Simulation summary

## an uncharged 180° domain wall in an SnS-type monolayer of SnGeSe2 (Ge and Se above, Sn and Se below), started on a row with a lower metal, two walls per 6 cells
GGA-PBEsol results
remark: not checked against measurements; the wall may be at a saddle, and functionals differ widely
wall energy (negative if stripes are preferred): 27.28 meV/Å
peak polar displacement between the walls as a share of the uniform layer's: 0.93